Simulation summary

* Ga-substituted anatase TiO2 with 2 Ga on the Ti sublattice and 1 vacancy on the O sublattice per 24 f.u., minimum-energy configuration among those sampled, fully optimized, Pm symmetry, axes as in undistorted anatase, ordered a ≤ b: r2SCAN+rVV10 (remark: this method missed its lab check) ω_soft (E ∥ a) 253 cm^-1, soft-mode frequency ωs in the b direction 235 cm^-1, ω_soft (E ∥ c) 330 cm^-1, soft-mode share of the a-axis lattice permittivity 0.40, relative weight of the soft mode in the phonon part of the permittivity (E ∥ b) 0.25, soft-mode fraction of the ionic dielectric tensor component ε_ion,cc 0.26
* a (110) superlattice of perovskite SrTiO3 and SrHfO3, 1 and 3 cation planes in turn, stress-free, space group P21, pseudocubic axes a ≤ b: DFT-LDA (remark: the same calculation in r2SCAN+rVV10 missed its lab check; the cell is polar, so this may be a frozen ferroelectric's response; omits the quantum motion that keeps real SrTiO3 non-polar) ω_soft (E ∥ a) 195 cm^-1, soft-mode frequency ωs in the b direction 182 cm^-1, ω_soft (E ∥ c) 166 cm^-1, soft-mode share of the a-axis lattice permittivity 0.24, relative weight of the soft mode in the phonon part of the permittivity (E ∥ b) 0.13, soft-mode fraction of the ionic dielectric tensor component ε_ion,cc 0.27